DFT results

Q: What does LDA give for Al-substituted rutile TiO2 (16-f.u. supercell, 2 Al_Ti, 1 oxygen vacancy) (lowest arrangement found, (101) film clamped to the lattice of MoO2, space group P1) (remark: not checked against measurements; the rutile cell can't hold a distortion that may lower it; for one orientation of the dopants)?
A: The deformation energy vs. the unstressed lattice is 113.9 meV per formula unit, the average biaxial stress (+ tensile, − compressive) is 11.7 GPa, the ε_in-plane imposed through the basal lattice constant (tensile strain positive) is 6.13 % and the in-plane strain imposed via lattice parameter c (positive = tensile) is -5.30 %.

Q: What does r2SCAN-D4//ωB97X-D3(BJ) give for dissociative electron ionisation of isolated SiF(OSiH3) (products: SiF, rearranged SiH3O⁺, 2 e⁻) (remark: not checked against measurements)?
A: The thermodynamic threshold energy at 0 K is 11.84 eV.

Q: What does r2SCAN give for an O atom (bonded to 2 Ga and 2 Zn; 3.98 Å from the defect) at interstitial H (charge -1; as a hydroxyl; nearest metals Zn at 2.5 Å, In at 2.5 Å, Zn at 2.6 Å, Zn at 2.6 Å and In at 2.7 Å) in amorphous In-Ga-Zn oxide (In:Ga:Zn = 1:1:4) (remark: not checked against measurements; a learned potential made the glass; it may ionize in a larger cell; metals trap two of the electrons, and in HSE06 such forms are almost never as stable as charge +1; includes a lasting rearrangement of the glass; without the cell's charged background, about 0.2 eV higher per unit of positive charge; with the core hole its sign may differ)?
A: The initial-state contribution to the O 1s binding energy shift from the average over O atoms in the defect-free film is 0.12 eV and the O 1s BE shift (initial state only, same atom, defective minus pristine) is -0.44 eV.

Task: estimate the rev-vdW-DF2 result for a single O adatom on bare tetragonal W2N(001), of the β-Mo2N type (remark: the same calculation in r2SCAN+rVV10 missed its lab check on barriers; the surface is metastable, as it has a lower form).
Answer: lowest-barrier direction's hop activation energy 0.510 eV and adatom migration barrier for hopping in the second most favourable direction 0.649 eV

Q: What does PBEsol give for supported Ir_6 cluster on bare β-phase Si3N4(0001) (lowest form found, unreacted with the surface) (remark: the same calculation in r2SCAN+rVV10 missed its lab check; the program warned about an electronic state; the surface is metastable, as it has a lower form)?
A: The island binding energy per atom with respect to well-separated adatoms (> 0 if bound) is 0.13 eV, the single-atom removal energy, referenced to an isolated adatom on the surface is 0.20 eV, the formation energy per metal atom (reference: bulk metal) is 1.38 eV, the binding energy per atom relative to free atoms (positive = bound) is 7.00 eV, the reaction energy for dissociation into adsorbed fragments of 4 and 2 atoms is -0.46 eV and the reaction energy for dissociation into adsorbed fragments of 3 and 3 atoms is -1.02 eV.

Task: estimate the DD-PBE0 on HSE06 geometries result for a copper substitutional on silicon in sinoite (N2OSi2) (charge -1, spin 1, about C1 symmetry, nucleus: Si with 1 O at 1.63 Å and 3 N at 1.69 to 1.74 Å, 3.14 Å from the atom with the most spin) (remark: the isotropic part lacks core polarization).
Answer: isotropic ²⁹Si hyperfine parameter A_iso 6.63 MHz and ²⁹Si dipolar hyperfine coupling T (A∥ = a_iso + 2T) -0.68 MHz

Task: estimate the rev-vdW-DF2 result for the Al-terminated Al3Ti(110) slab with Cl substituted at one Al site 4.0 Å below the surface (remark: this method missed its lab check on pure metals).
Answer: Cl-for-Al substitutional energy with μ(Cl) = E(HCl, gas) − ½E(H2, gas) and μ(Al) = E(solid Al) per atom 1.38 eV

Q: What does optB88-vdW//r2SCAN+rVV10 give for the reaction ethanedithiol → C2H5S2* + H* (by S-H scission, on the surface's metal atoms; ethanedithiol = 1,2-ethanedithiol) on clean TiN(100) surface (1.16 nm² cell) (remark: r2SCAN+rVV10 missed its lab check on barriers; a structure isn't fully relaxed)?
A: The apparent barrier (transition state vs. separated reactants) is -0.60 eV.

Q: What does RPBE give for a single Ir adatom at an A-type step on Ir(111) with Ti in every other edge site (remark: the same calculation in r2SCAN+rVV10 missed its lab check on metal adatoms; the added element's arrangement is assumed)?
A: The energy change on adsorbing a free atom at the step's foot (negative if bound) is -6.347 eV.

Q: What does ωB97M-V//r2SCAN+rVV10 give for HNEt2 adsorbed on amorphous Al2O3 with 7.2 OH per nm² (coverage 0.90 per nm², intact) (remark: not checked against measurements; one small patch, and a learned potential made the glass; the surface is metastable, as it has a lower form)?
A: The electronic adsorption energy ΔE_ads, exothermic negative is -1.54 eV.

Task: estimate the transition-state theory on RPBE with r2SCAN+rVV10's prefactor result for isolated Ir(ads) at step B (triangular microfacet) of Cu(111) (remark: the same calculation in r2SCAN+rVV10 missed its lab check on barriers; the adatom is metastable, as it's lower once it enters or rearranges the surface).
Answer: hopping rate per path along the step edge, at its foot, at 25 °C 12000 s⁻¹, hopping rate per path along the step edge, at its foot, at 100 °C 560000 s⁻¹, hopping rate per path along the step edge, at its foot, at 250 °C 4.2e+07 s⁻¹ and hopping rate per path along the step edge, at its foot, at 400 °C 4.6e+08 s⁻¹

Q: What does ωB97M-V with measured sublimation enthalpies and rev-vdW-DF2's formation energy of the solid give for the reaction TaCp(CO)4(g) + 2 SiH3CH3(g) → TaSi2(s) + 7/3 CH3CCH(g) + 4 CO(g) + 23/6 H2(g) (remark: this method missed its lab check)?
A: The reaction enthalpy ΔH at T = 298 K is 4.79 eV.

Task: estimate the r2SCAN + Boltzmann transport with a constant relaxation time result for orthorhombic Cd2PdSr (Cmcm) (r2SCAN structure, axes a < c < b) (remark: this method missed its lab check on Hall coefficients for a constant mean free path; the mean Hall coefficient's sign depends on the scattering that is assumed; so anisotropic that a polycrystal's value can lie far from the mean).
Answer: ordinary low-field Hall coefficient R_H for B ∥ a at 295 K (negative for electrons) -0.740 ×10⁻¹⁰ m³/C, ordinary R_H (B ∥ b, B → 0, 295 K) 1.62 ×10⁻¹⁰ m³/C, ordinary part of the weak-field Hall coefficient at 295 K for H//c (R_H < 0 if electron-like) 2.33 ×10⁻¹⁰ m³/C and directional mean of the ordinary Hall coefficient for ω_cτ ≪ 1 at 295 K (R_H < 0 for electrons) 1.07 ×10⁻¹⁰ m³/C

Q: What does HSE06 (partly with r2SCAN force constants) + T-matrix and Boltzmann transport give for scandium at a substitutional site in Si-I (charge +1, Sc relaxed off the site, no free-carrier scattering, 1e20 defects/cm³) (remark: the same calculation in r2SCAN missed its lab check on dopants that give free carriers; rough, as its electronic state depends on the k-points; rough, as it relaxed to another structure than r2SCAN's; that move may be an artifact of one k-point; rough, as its distortion may be an artifact of one k-point)?
A: The lattice thermal conductivity at room temperature with defect scattering from the mass difference only is 151 W/mK and the κ_L (300 K, defect IFC perturbation only) is 55.1 W/mK.

Task: estimate the rev-vdW-DF2 result for HCl_ad → Cl_ad + H_ad on MoSi2(112) (tetragonal, Si termination, preadsorbed N at 9.7 nm⁻²) (1.24 nm² cell) (remark: this method missed its lab check on clean surfaces' barriers; the surface itself rearranges; an adsorbed state may be short-lived; only a state on top of the layer, and a chemisorbed one may have been missed; the layer has a lower arrangement that the search missed; the barrier may be too high, as the path starts above the reactants' lowest state; may include a further rebuilding of the surface).
Answer: reaction barrier measured from the adsorbed reactant 0.55 eV

Q: What does r2SCAN+rVV10 give for the antipolar Pbca phase of HfO2 with La and Mo substituted on 6.25% and 3.12% of the cation sites, respectively (stress-free, one quasi-random Hf29La2MoO64 cell)?
A: The volume per cation site is 33.55 Å3.